Relaxed structures from a DFT study of interstitial Na at the C core of the basal 90° Shockley partial in SiC (P63mc)

They can include metastable forms and reference structures, such as a clean host or a free molecule. Learned potentials proposed many of the starting structures, and made any amorphous part.

The defect in the dipole's cell (C448NaSi448, charge -1), relaxed in r2SCAN:
897
Lattice="19.5304 -20.1947 -1.4829 17.7455 20.1947 1.5496 0 0 12.3107" pbc="T T T"
C 7.012 -2.932 -0.054
Si 5.317 -2.239 -0.081
C 19.087 -17.972 -0.025
Si 20.885 -17.348 -0.021
C 20.973 -15.453 0
C 15.684 -15.424 -0.011
Si 17.457 -14.802 -0.003
Si 22.767 -14.828 0.007
C 17.497 -12.909 0.016
C 22.81 -12.922 0.027
Si 15.735 -12.275 0.015
Si 21.038 -12.288 0.025
Si 26.382 -12.314 0.045
C 10.43 -10.408 0.024
C 15.738 -10.398 0.031
C 21.053 -10.393 0.04
Si 13.965 -9.775 0.031
Si 19.274 -9.762 0.039
Si 24.618 -9.749 0.049
C 8.652 -7.937 0.012
C 13.948 -7.901 0.047
C 29.972 -7.83 0.05
Si 10.426 -7.335 0.04
C 31.81 -5.321 0.028
Si 6.943 -4.816 -0.017
Si 28.182 -4.578 0.035
C 33.727 -2.815 -0.002
C 28.173 -2.604 0
Si 31.962 -2.152 -0.02
C 26.397 -10.397 0.051
C 19.258 -7.868 0.054
C 24.619 -7.832 0.062
Si 15.707 -7.265 0.05
Si 21.028 -7.233 0.061
Si 26.401 -7.18 0.064
C 10.424 -5.488 0.063
C 15.668 -5.393 0.067
C 20.982 -5.343 0.079
C 26.389 -5.259 0.078
Si 12.168 -4.815 0.07
Si 17.412 -4.736 0.077
Si 22.749 -4.695 0.089
C 12.146 -2.964 0.102
C 17.322 -2.847 0.094
C 22.641 -2.802 0.117
Si 10.401 -2.35 0.117
Si 15.528 -2.232 0.101
Si 20.816 -2.19 0.107
Si 26.234 -2.076 0.128
C 15.373 -0.346 0.086
C 20.61 -0.306 0.124
Si 18.807 0.316 0.105
C 10.372 -0.571 0.234
Si 13.528 0.225 0.159
Si 24.06 0.37 0.189
C 25.853 -0.22 0.297
C 29.618 -0.195 1.302
C 7.875 -0.433 1.412
C 2.874 -0.319 1.432
Si 4.69 0.289 1.401
Si 31.405 0.386 1.427
Si 18.233 -17.334 1.516
C 23.641 -15.47 1.545
C 18.321 -15.443 1.534
Si 14.83 -14.774 1.531
Si 20.103 -14.813 1.541
Si 7.773 -7.324 1.543
C 7.783 -5.465 1.532
C 4.415 -2.87 1.47
C 30.996 -2.762 1.531
Si 7.849 -2.32 1.498
Si 2.69 -2.214 1.468
Si 34.659 -2.188 1.531
Si 29.209 -2.052 1.5
C 34.863 -0.294 1.495
Si 36.663 0.331 1.511
C 4.899 2.181 1.454
C 31.581 2.275 1.5
Si 6.736 2.768 1.459
Si 33.353 2.882 1.517
Si 28.167 3.025 1.525
C 6.8 4.679 1.501
C 28.179 4.873 1.541
Si 8.608 5.289 1.546
Si 29.947 5.456 1.54
C 8.627 7.221 1.548
C 12.204 9.769 1.546
Si 10.428 10.432 1.54
Si 15.775 10.401 1.548
C 15.797 12.304 1.531
C 21.102 12.29 1.54
Si 17.582 12.928 1.531
Si 22.876 12.902 1.542
Si 12.24 12.969 1.527
C 17.637 14.821 1.512
C 22.912 14.781 1.524
Si 14.094 15.481 1.506
Si 19.428 15.451 1.511
C 19.537 17.347 1.484
Si 17.795 17.993 1.481
C 14.855 -12.893 1.551
C 20.148 -12.915 1.56
C 25.481 -12.942 1.58
Si 13.091 -12.266 1.551
Si 18.381 -12.284 1.558
Si 23.707 -12.295 1.571
C 13.088 -10.402 1.566
C 18.39 -10.397 1.574
C 23.724 -10.39 1.584
Si 11.315 -9.794 1.565
Si 16.616 -9.767 1.574
Si 21.942 -9.756 1.583
Si 27.29 -9.75 1.593
C 11.306 -7.935 1.576
C 16.597 -7.881 1.59
C 21.933 -7.853 1.598
C 27.297 -7.821 1.599
Si 13.062 -7.29 1.59
Si 18.36 -7.248 1.596
Si 23.711 -7.211 1.604
Si 29.08 -7.175 1.588
C 13.038 -5.426 1.614
C 18.314 -5.364 1.614
C 23.675 -5.313 1.622
C 29.094 -5.239 1.575
Si 9.543 -4.854 1.587
Si 14.785 -4.771 1.614
Si 20.07 -4.719 1.622
Si 30.923 -4.663 1.564
Si 25.453 -4.647 1.627
C 9.543 -3.002 1.629
C 14.725 -2.912 1.64
C 19.965 -2.827 1.644
Si 12.951 -2.257 1.643
Si 18.16 -2.211 1.638
C 17.98 -0.325 1.649
Si 9.585 0.156 1.593
Si 16.171 0.287 1.639
C 10.27 2.087 1.585
C 15.954 2.185 1.625
C 21.261 2.229 1.635
C 26.433 2.393 1.635
Si 12.28 2.728 1.565
Si 17.712 2.828 1.622
Si 22.995 2.879 1.639
C 12.206 4.638 1.579
C 17.62 4.72 1.6
C 22.927 4.764 1.606
Si 14.01 5.305 1.585
Si 19.383 5.363 1.6
Si 24.667 5.438 1.594
C 13.983 7.221 1.569
C 19.341 7.257 1.58
C 24.646 7.308 1.577
C 29.954 7.324 1.559
Si 12.198 7.852 1.56
Si 17.558 7.874 1.573
Si 22.872 7.901 1.579
Si 28.181 7.931 1.562
C 17.55 9.767 1.555
C 22.859 9.774 1.565
Si 21.091 10.402 1.558
Si 26.4 10.395 1.568
C 25.364 -2.747 1.664
Si 23.503 -2.158 1.662
C 12.967 -0.474 1.702
C 23.239 -0.279 1.713
Si 21.441 0.337 1.67
Si 26.63 0.548 1.878
Si 28.832 0.551 2.805
Si 7.176 0.233 2.944
Na 11.445 0.7 2.869
C 6.974 -2.97 3.026
Si 5.281 -2.257 3.02
C 5.41 -0.357 2.988
C 32.228 -0.264 2.98
Si 2.033 0.318 2.986
Si 34.024 0.348 3.028
C 7.569 2.121 3.035
C 2.214 2.21 3.002
C 29.008 2.398 3.042
Si 4.027 2.825 3.004
Si 30.764 2.946 3.046
Si 5.915 5.335 3.044
C 14.97 14.836 3.049
Si 16.772 15.461 3.047
C 16.882 17.359 3.025
C 19.086 -17.972 3.055
Si 20.882 -17.346 3.062
C 20.972 -15.452 3.079
C 15.684 -15.424 3.067
Si 17.457 -14.801 3.075
Si 22.765 -14.826 3.087
C 17.497 -12.909 3.093
C 22.809 -12.92 3.106
Si 15.735 -12.275 3.093
Si 21.038 -12.287 3.103
Si 26.381 -12.313 3.126
C 10.429 -10.407 3.1
C 15.737 -10.398 3.109
C 21.053 -10.393 3.118
C 26.397 -10.396 3.129
Si 13.965 -9.775 3.109
Si 19.274 -9.762 3.117
Si 24.618 -9.748 3.127
C 8.65 -7.936 3.086
C 13.949 -7.901 3.125
C 19.258 -7.868 3.134
C 24.619 -7.832 3.14
C 29.972 -7.829 3.127
Si 10.421 -7.329 3.108
Si 15.706 -7.264 3.134
Si 21.028 -7.233 3.14
Si 26.401 -7.18 3.142
C 10.409 -5.476 3.125
C 31.81 -5.321 3.105
Si 6.925 -4.836 3.058
Si 12.14 -4.789 3.142
Si 28.182 -4.578 3.112
C 33.728 -2.815 3.076
C 28.174 -2.604 3.077
Si 31.962 -2.152 3.057
C 34.195 2.238 3.054
Si 9.433 2.715 3.13
C 9.491 4.638 3.117
C 14.935 4.698 3.131
C 20.283 4.738 3.143
C 25.549 4.837 3.134
C 30.81 4.819 3.074
Si 11.301 5.274 3.118
Si 16.71 5.345 3.131
Si 22.035 5.385 3.141
Si 27.302 5.473 3.09
C 11.303 7.205 3.1
C 16.67 7.245 3.113
C 21.999 7.272 3.12
C 27.296 7.333 3.099
Si 9.524 7.859 3.089
Si 14.881 7.86 3.105
Si 20.222 7.885 3.115
Si 25.522 7.923 3.112
C 9.535 9.784 3.08
C 14.88 9.763 3.088
C 20.208 9.769 3.098
C 25.513 9.783 3.107
Si 13.103 10.408 3.082
Si 18.438 10.401 3.091
Si 23.741 10.399 3.101
C 13.124 12.322 3.068
C 18.455 12.297 3.073
C 23.743 12.273 3.086
Si 14.917 12.939 3.066
Si 20.233 12.921 3.074
C 20.282 14.809 3.055
Si 22.064 15.43 3.055
C 15.667 -5.39 3.158
C 20.982 -5.343 3.159
C 26.389 -5.259 3.155
Si 17.414 -4.739 3.159
Si 22.749 -4.695 3.167
C 12.074 -2.904 3.173
C 17.326 -2.852 3.182
C 22.641 -2.801 3.196
Si 10.293 -2.349 3.206
Si 15.535 -2.25 3.177
Si 20.817 -2.19 3.187
Si 26.235 -2.076 3.206
C 15.425 -0.363 3.236
C 20.61 -0.306 3.206
Si 13.651 0.184 3.207
Si 18.806 0.317 3.192
C 13.261 2.135 3.157
C 18.621 2.211 3.167
C 23.875 2.262 3.184
Si 15.026 2.802 3.153
Si 20.368 2.85 3.169
Si 25.574 2.976 3.171
Si 24.062 0.371 3.266
C 25.854 -0.22 3.374
C 9.665 -0.536 3.555
C 8.17 -0.561 4.271
C 29.618 -0.196 4.379
C 2.847 -0.32 4.542
Si 4.642 0.299 4.53
Si 31.405 0.386 4.504
C 17.974 19.888 4.536
Si 18.231 -17.333 4.595
C 23.638 -15.464 4.628
C 18.319 -15.442 4.612
Si 14.829 -14.774 4.608
Si 20.101 -14.811 4.619
C 14.855 -12.893 4.628
C 20.147 -12.913 4.637
Si 13.09 -12.266 4.628
Si 18.38 -12.283 4.636
C 13.087 -10.401 4.643
Si 11.313 -9.793 4.64
C 11.302 -7.931 4.648
Si 7.768 -7.336 4.621
C 7.776 -5.481 4.609
Si 30.923 -4.663 4.641
C 4.402 -2.883 4.565
C 30.996 -2.762 4.609
Si 7.847 -2.396 4.561
Si 2.68 -2.217 4.559
Si 34.658 -2.188 4.61
Si 29.209 -2.052 4.577
C 34.861 -0.294 4.575
Si 36.66 0.331 4.594
C 4.882 2.191 4.553
C 31.581 2.275 4.578
Si 6.718 2.79 4.569
Si 33.353 2.882 4.594
Si 28.167 3.025 4.602
C 6.793 4.693 4.593
C 28.179 4.873 4.618
Si 8.605 5.295 4.642
Si 29.947 5.456 4.617
C 8.626 7.224 4.631
C 13.989 7.229 4.647
C 29.954 7.324 4.636
Si 12.2 7.852 4.637
Si 17.558 7.875 4.65
Si 28.18 7.931 4.64
C 12.204 9.77 4.623
C 17.55 9.767 4.632
C 22.858 9.773 4.641
Si 10.428 10.433 4.618
Si 15.774 10.4 4.625
Si 21.089 10.4 4.635
Si 26.4 10.395 4.644
C 15.796 12.304 4.608
C 21.098 12.286 4.617
Si 17.581 12.928 4.608
Si 22.87 12.895 4.62
Si 12.24 12.969 4.604
C 17.636 14.821 4.591
C 22.899 14.769 4.603
Si 14.095 15.481 4.584
Si 19.426 15.45 4.59
C 19.535 17.347 4.566
Si 17.793 17.992 4.561
C 25.479 -12.938 4.661
Si 23.705 -12.292 4.65
C 18.39 -10.397 4.652
C 23.724 -10.388 4.662
Si 16.616 -9.766 4.652
Si 21.942 -9.755 4.661
Si 27.291 -9.748 4.671
C 16.598 -7.882 4.67
C 21.934 -7.853 4.676
C 27.297 -7.82 4.677
Si 13.057 -7.286 4.66
Si 18.36 -7.247 4.676
Si 23.711 -7.211 4.682
Si 29.08 -7.174 4.665
C 13.023 -5.414 4.68
C 18.314 -5.363 4.696
C 23.676 -5.313 4.7
C 29.094 -5.239 4.653
Si 9.542 -4.893 4.673
Si 14.761 -4.753 4.689
Si 20.07 -4.718 4.702
Si 25.453 -4.647 4.705
C 9.541 -3.061 4.733
C 14.666 -2.863 4.711
C 19.965 -2.826 4.725
C 25.365 -2.747 4.742
Si 12.867 -2.26 4.722
Si 18.16 -2.207 4.722
Si 23.504 -2.157 4.74
C 17.989 -0.32 4.745
Si 21.445 0.338 4.749
C 10.482 2.084 4.705
C 15.956 2.195 4.705
C 21.262 2.23 4.713
C 26.433 2.393 4.713
Si 12.315 2.753 4.702
Si 17.715 2.834 4.7
Si 22.996 2.88 4.716
C 12.231 4.658 4.66
C 17.621 4.724 4.676
C 22.927 4.765 4.684
Si 14.019 5.318 4.664
Si 19.384 5.365 4.677
Si 24.668 5.438 4.671
C 19.342 7.258 4.657
C 24.646 7.308 4.654
Si 22.872 7.901 4.655
C 12.586 -0.385 4.78
C 23.242 -0.279 4.791
Si 16.188 0.302 4.76
Si 10.575 0.163 5.021
Si 26.631 0.548 4.955
Si 7.433 0.205 5.889
Si 28.832 0.551 5.882
C 5.566 -0.358 6.006
C 19.082 -17.97 6.134
Si 20.877 -17.342 6.141
C 15.683 -15.424 6.144
Si 6.928 -4.851 6.141
C 6.986 -2.985 6.11
Si 5.308 -2.256 6.088
Si 31.961 -2.152 6.135
C 32.226 -0.264 6.058
Si 2.022 0.322 6.079
Si 34.021 0.348 6.107
C 7.655 2.11 6.075
C 2.209 2.215 6.087
C 34.194 2.238 6.132
C 29.008 2.398 6.12
Si 4.021 2.834 6.091
Si 30.764 2.946 6.124
Si 5.912 5.342 6.13
C 13.124 12.323 6.146
Si 14.917 12.939 6.144
C 14.97 14.836 6.127
C 20.278 14.804 6.135
Si 22.058 15.42 6.138
Si 16.771 15.461 6.126
C 16.881 17.359 6.105
C 20.969 -15.448 6.157
Si 17.456 -14.801 6.153
Si 22.761 -14.822 6.166
C 17.496 -12.908 6.171
C 22.807 -12.917 6.184
Si 15.734 -12.274 6.17
Si 21.036 -12.285 6.181
Si 26.384 -12.312 6.203
C 10.43 -10.407 6.177
C 15.736 -10.397 6.186
C 21.052 -10.392 6.196
C 26.398 -10.395 6.207
Si 13.963 -9.773 6.184
Si 19.273 -9.762 6.195
Si 24.619 -9.748 6.205
C 8.649 -7.942 6.165
C 13.945 -7.897 6.198
C 19.259 -7.868 6.211
C 24.619 -7.832 6.218
C 29.972 -7.827 6.205
Si 10.422 -7.343 6.189
Si 15.702 -7.258 6.207
Si 21.029 -7.233 6.217
Si 26.402 -7.179 6.219
C 10.413 -5.496 6.21
C 15.656 -5.377 6.226
C 20.983 -5.343 6.236
C 26.389 -5.258 6.233
C 31.81 -5.321 6.183
Si 12.144 -4.811 6.226
Si 17.405 -4.73 6.233
Si 22.75 -4.695 6.245
Si 28.183 -4.578 6.19
C 33.727 -2.815 6.154
C 28.174 -2.604 6.155
C 13.255 2.164 6.245
C 18.625 2.215 6.244
Si 9.53 2.695 6.212
Si 15.032 2.808 6.236
Si 20.371 2.854 6.246
Si 25.574 2.976 6.249
C 9.516 4.629 6.188
C 14.939 4.704 6.209
C 20.284 4.74 6.22
C 25.549 4.837 6.211
C 30.81 4.819 6.151
Si 11.316 5.287 6.196
Si 16.713 5.348 6.21
Si 22.036 5.386 6.218
Si 27.302 5.473 6.168
C 11.306 7.214 6.178
C 16.672 7.248 6.191
C 22 7.272 6.197
C 27.297 7.333 6.177
Si 9.526 7.863 6.168
Si 14.884 7.865 6.184
Si 20.222 7.885 6.193
Si 25.522 7.922 6.189
C 9.536 9.787 6.158
C 14.881 9.766 6.166
C 20.208 9.768 6.176
C 25.513 9.782 6.184
Si 13.103 10.409 6.159
Si 18.437 10.401 6.169
Si 23.739 10.394 6.178
C 18.453 12.296 6.151
C 23.739 12.266 6.163
Si 20.23 12.917 6.152
C 12.086 -2.929 6.265
C 17.299 -2.839 6.251
C 22.643 -2.801 6.274
Si 10.314 -2.414 6.308
Si 15.498 -2.223 6.251
Si 20.82 -2.189 6.265
Si 26.236 -2.076 6.284
C 15.286 -0.337 6.273
C 20.619 -0.304 6.286
Si 13.436 0.266 6.297
Si 18.821 0.322 6.272
Si 24.064 0.371 6.344
C 23.875 2.262 6.262
C 25.856 -0.22 6.451
C 9.859 -0.578 6.64
C 8.289 -0.557 7.303
C 29.617 -0.195 7.457
C 4.42 -2.875 7.636
Si 7.884 -2.391 7.627
Si 2.696 -2.215 7.632
C 2.902 -0.318 7.598
Si 4.733 0.294 7.569
Si 31.404 0.386 7.582
C 4.915 2.188 7.614
Si 6.763 2.769 7.622
Si 17.79 17.992 7.644
C 17.967 19.889 7.624
Si 18.23 -17.332 7.673
C 23.641 -15.467 7.698
C 18.318 -15.441 7.69
Si 14.829 -14.775 7.686
Si 20.1 -14.81 7.697
C 14.855 -12.893 7.706
C 20.146 -12.912 7.716
C 25.48 -12.941 7.734
Si 13.091 -12.267 7.706
Si 18.379 -12.283 7.714
Si 23.707 -12.293 7.727
C 13.089 -10.403 7.72
C 18.389 -10.396 7.729
C 23.724 -10.389 7.74
Si 11.315 -9.798 7.719
Si 16.614 -9.765 7.728
Si 21.943 -9.755 7.738
Si 27.291 -9.747 7.748
C 11.305 -7.939 7.728
C 16.595 -7.878 7.743
Si 7.769 -7.341 7.701
Si 13.059 -7.293 7.74
Si 29.08 -7.174 7.743
C 7.779 -5.489 7.69
C 29.094 -5.239 7.731
Si 30.923 -4.663 7.719
C 30.995 -2.762 7.687
Si 34.656 -2.188 7.689
Si 29.209 -2.052 7.655
C 34.857 -0.294 7.654
Si 36.654 0.333 7.674
C 31.58 2.275 7.656
Si 33.352 2.883 7.672
Si 28.167 3.025 7.68
C 6.807 4.681 7.661
C 12.239 4.669 7.74
C 28.179 4.873 7.696
Si 8.619 5.287 7.713
Si 14.023 5.325 7.743
Si 24.668 5.438 7.749
Si 29.948 5.455 7.695
C 8.63 7.221 7.705
C 13.992 7.235 7.725
C 19.343 7.259 7.735
C 24.646 7.308 7.732
C 29.954 7.324 7.714
Si 12.203 7.858 7.716
Si 17.56 7.876 7.728
Si 22.872 7.9 7.733
Si 28.181 7.93 7.717
C 12.205 9.773 7.701
C 17.55 9.768 7.71
C 22.858 9.771 7.719
Si 10.429 10.436 7.695
Si 15.775 10.402 7.703
Si 21.089 10.398 7.713
Si 26.399 10.391 7.722
C 15.796 12.305 7.686
C 21.097 12.283 7.695
Si 17.58 12.927 7.686
Si 22.87 12.89 7.699
Si 12.241 12.97 7.682
C 17.635 14.82 7.67
C 22.9 14.762 7.682
Si 19.425 15.449 7.671
Si 14.094 15.481 7.662
C 19.531 17.344 7.651
C 21.934 -7.853 7.754
C 27.297 -7.82 7.755
Si 18.359 -7.245 7.75
Si 23.711 -7.211 7.759
C 13.029 -5.423 7.76
C 18.31 -5.359 7.767
C 23.676 -5.313 7.778
Si 9.547 -4.911 7.759
Si 14.764 -4.752 7.768
Si 20.068 -4.716 7.776
Si 25.454 -4.647 7.782
C 9.557 -3.084 7.822
C 14.671 -2.862 7.79
C 19.959 -2.824 7.797
C 25.366 -2.747 7.819
Si 12.883 -2.261 7.811
Si 18.151 -2.204 7.79
Si 23.506 -2.157 7.817
C 17.965 -0.318 7.796
Si 16.151 0.304 7.795
Si 21.45 0.339 7.826
C 10.515 2.088 7.783
C 15.959 2.199 7.776
C 21.264 2.231 7.791
C 26.433 2.393 7.791
Si 12.315 2.763 7.775
Si 17.717 2.835 7.776
Si 22.997 2.881 7.794
C 17.623 4.726 7.754
C 22.928 4.765 7.761
Si 19.385 5.366 7.755
C 12.609 -0.376 7.871
C 23.246 -0.278 7.869
Si 10.731 0.188 8.048
Si 26.631 0.548 8.034
Si 7.504 0.206 8.965
Si 28.831 0.551 8.961
C 5.61 -0.356 9.073
C 32.225 -0.264 9.136
Si 2.045 0.322 9.137
C 7.68 2.109 9.144
C 19.086 -17.97 9.209
Si 20.883 -17.344 9.212
C 15.683 -15.424 9.223
C 20.972 -15.45 9.232
Si 17.456 -14.801 9.231
Si 22.765 -14.826 9.24
C 17.496 -12.909 9.249
Si 15.734 -12.275 9.248
C 8.65 -7.942 9.245
Si 6.939 -4.838 9.219
C 7.013 -2.965 9.184
C 33.725 -2.815 9.232
C 28.174 -2.604 9.233
Si 5.33 -2.248 9.161
Si 31.96 -2.152 9.213
Si 34.019 0.348 9.185
C 2.217 2.215 9.154
C 34.192 2.239 9.21
C 29.007 2.398 9.198
Si 4.033 2.83 9.153
Si 30.764 2.946 9.202
C 30.81 4.819 9.229
Si 5.917 5.336 9.197
Si 27.303 5.473 9.245
Si 9.527 7.866 9.242
C 9.536 9.789 9.234
C 14.881 9.768 9.245
Si 13.104 10.411 9.238
Si 18.437 10.401 9.247
C 13.124 12.324 9.224
C 18.455 12.297 9.229
C 23.74 12.264 9.242
Si 14.917 12.939 9.222
Si 20.232 12.918 9.23
C 14.969 14.836 9.205
C 20.282 14.806 9.213
Si 22.065 15.424 9.215
Si 16.77 15.461 9.205
C 16.878 17.358 9.184
C 22.809 -12.92 9.261
Si 21.037 -12.287 9.258
Si 26.382 -12.311 9.277
C 10.43 -10.408 9.256
C 15.737 -10.398 9.263
C 21.052 -10.392 9.273
C 26.397 -10.394 9.284
Si 13.965 -9.776 9.262
Si 19.273 -9.762 9.272
Si 24.618 -9.748 9.282
C 13.948 -7.902 9.276
C 19.258 -7.867 9.287
C 24.619 -7.832 9.296
C 29.972 -7.828 9.283
Si 10.426 -7.348 9.27
Si 15.704 -7.26 9.284
Si 21.028 -7.233 9.294
Si 26.401 -7.179 9.297
C 10.421 -5.506 9.29
C 15.662 -5.381 9.301
C 20.982 -5.343 9.312
C 26.389 -5.258 9.311
C 31.809 -5.321 9.261
Si 12.152 -4.816 9.306
Si 17.408 -4.731 9.309
Si 22.749 -4.695 9.321
Si 28.182 -4.578 9.268
C 12.105 -2.937 9.341
C 17.31 -2.841 9.325
C 22.641 -2.801 9.349
Si 15.515 -2.224 9.328
Si 20.816 -2.189 9.339
C 15.332 -0.338 9.329
Si 18.809 0.32 9.335
C 13.27 2.169 9.312
C 18.623 2.214 9.319
C 23.875 2.262 9.34
Si 9.558 2.689 9.287
Si 15.037 2.814 9.311
Si 20.369 2.852 9.323
Si 25.574 2.976 9.327
C 9.523 4.631 9.261
C 14.944 4.709 9.287
C 20.283 4.74 9.299
C 25.549 4.837 9.289
Si 11.32 5.293 9.272
Si 16.716 5.35 9.288
Si 22.036 5.386 9.296
C 11.308 7.219 9.255
C 16.674 7.25 9.269
C 22 7.272 9.276
C 27.297 7.333 9.254
Si 14.885 7.867 9.262
Si 20.222 7.885 9.272
Si 25.522 7.921 9.268
C 20.208 9.768 9.255
C 25.513 9.781 9.263
Si 23.739 10.393 9.257
Si 10.341 -2.394 9.386
Si 26.236 -2.076 9.362
C 20.612 -0.305 9.354
Si 13.515 0.271 9.363
Si 24.064 0.371 9.423
C 25.856 -0.22 9.531
C 9.96 -0.552 9.676
C 8.322 -0.538 10.41
C 29.616 -0.195 10.536
Si 4.729 0.295 10.625
Si 18.233 -17.333 10.749
C 4.423 -2.872 10.703
Si 7.922 -2.367 10.708
Si 2.699 -2.213 10.701
Si 29.208 -2.052 10.733
C 2.899 -0.317 10.663
C 34.861 -0.294 10.728
Si 36.662 0.332 10.744
Si 31.403 0.386 10.661
C 4.911 2.188 10.678
C 31.58 2.275 10.734
Si 6.753 2.766 10.681
C 6.805 4.681 10.729
C 17.637 14.821 10.747
Si 14.094 15.481 10.74
Si 19.428 15.451 10.746
C 19.537 17.347 10.722
Si 17.795 17.993 10.717
C 17.98 19.89 10.69
C 23.643 -15.471 10.775
C 18.32 -15.442 10.767
Si 14.83 -14.774 10.764
Si 20.102 -14.813 10.774
C 14.855 -12.893 10.784
C 20.147 -12.914 10.793
C 25.482 -12.944 10.81
Si 13.091 -12.267 10.784
Si 18.381 -12.284 10.791
Si 23.708 -12.295 10.804
C 13.089 -10.402 10.798
C 18.39 -10.397 10.807
C 23.724 -10.39 10.817
Si 11.315 -9.796 10.799
Si 16.616 -9.767 10.805
Si 21.943 -9.756 10.816
Si 27.29 -9.749 10.826
C 11.306 -7.937 10.811
C 16.597 -7.882 10.819
C 21.933 -7.853 10.831
C 27.297 -7.821 10.833
Si 7.771 -7.332 10.78
Si 13.063 -7.296 10.818
Si 18.36 -7.246 10.827
Si 23.711 -7.211 10.837
Si 29.08 -7.174 10.821
C 7.785 -5.477 10.769
C 13.038 -5.433 10.835
C 18.313 -5.362 10.844
C 29.093 -5.239 10.809
Si 9.557 -4.9 10.832
Si 14.773 -4.759 10.846
Si 30.923 -4.663 10.797
C 30.995 -2.762 10.765
Si 34.658 -2.188 10.765
Si 12.32 2.766 10.842
Si 33.352 2.883 10.75
Si 28.167 3.025 10.758
C 12.244 4.675 10.815
C 17.622 4.724 10.833
C 22.927 4.765 10.839
C 28.179 4.873 10.774
Si 8.613 5.298 10.776
Si 14.025 5.325 10.82
Si 19.384 5.365 10.833
Si 24.667 5.438 10.827
Si 29.948 5.456 10.773
C 8.627 7.228 10.777
C 13.993 7.235 10.802
C 19.342 7.258 10.813
C 24.646 7.307 10.81
C 29.954 7.324 10.792
Si 12.203 7.857 10.793
Si 17.559 7.876 10.807
Si 22.872 7.9 10.812
Si 28.181 7.93 10.795
C 12.205 9.773 10.779
C 17.55 9.768 10.789
C 22.858 9.772 10.798
Si 10.429 10.435 10.773
Si 15.775 10.401 10.782
Si 21.09 10.4 10.791
Si 26.399 10.391 10.802
C 15.797 12.304 10.764
C 21.1 12.286 10.773
Si 17.582 12.928 10.764
Si 22.874 12.895 10.776
Si 12.24 12.97 10.761
C 22.909 14.77 10.759
C 23.675 -5.313 10.855
Si 20.069 -4.717 10.854
Si 25.453 -4.647 10.86
C 9.582 -3.084 10.889
C 14.699 -2.873 10.865
C 19.964 -2.826 10.873
C 25.364 -2.747 10.897
Si 12.918 -2.265 10.884
Si 18.158 -2.207 10.867
Si 23.503 -2.158 10.894
C 12.74 -0.382 10.89
C 17.982 -0.321 10.868
C 23.24 -0.279 10.946
Si 16.173 0.297 10.867
Si 21.442 0.338 10.901
C 10.536 2.102 10.853
C 15.958 2.195 10.853
C 21.261 2.23 10.868
C 26.433 2.393 10.869
Si 17.714 2.833 10.855
Si 22.995 2.88 10.872
Si 10.913 0.193 11.061
Si 26.63 0.548 11.112
Si 28.831 0.552 12.04
C 5.555 -0.351 12.14
Si 7.452 0.214 12.066
C 32.227 -0.264 12.213
Si 2.04 0.32 12.207
C 7.641 2.122 12.21
C 2.218 2.212 12.229
Si 4.033 2.824 12.226
Si 34.023 0.348 12.261
C 34.195 2.238 12.287
C 29.008 2.398 12.276
Si 9.493 2.719 12.311
Si 30.764 2.946 12.28
C 9.504 4.649 12.319
C 30.81 4.819 12.307
Si 5.918 5.332 12.271
Si 11.306 5.288 12.338
Si 27.302 5.473 12.323
C 11.305 7.215 12.332
C 16.671 7.246 12.348
C 27.297 7.333 12.333
Si 9.525 7.862 12.319
Si 14.882 7.862 12.341
Si 20.222 7.885 12.35
Si 25.522 7.922 12.346
C 9.535 9.786 12.312
C 14.88 9.764 12.324
C 20.209 9.769 12.333
C 25.513 9.782 12.341
Si 13.103 10.409 12.317
Si 18.438 10.402 12.325
Si 23.741 10.396 12.335
C 13.124 12.323 12.302
C 18.456 12.298 12.307
C 23.742 12.269 12.32
Si 14.917 12.939 12.3
Si 20.234 12.921 12.308
C 14.97 14.836 12.282
C 20.285 14.808 12.289
Si 22.067 15.429 12.288
Si 16.771 15.461 12.281
C 16.881 17.359 12.258
C 13.256 2.144 12.384
C 18.621 2.21 12.399
C 23.874 2.262 12.418
Si 15.026 2.796 12.39
Si 20.367 2.85 12.402
Si 25.574 2.975 12.405
C 14.937 4.697 12.365
C 20.283 4.738 12.377
C 25.549 4.837 12.367
Si 16.711 5.344 12.367
Si 22.035 5.385 12.374
C 21.999 7.271 12.354
C 17.979 19.889 13.764
